- KLuS2 (R-3m), at 600 K: r²SCAN median speed (heat carriers along the worst direction) 1.7 km/s, median lifetime (heat carriers along the worst direction) 14 ps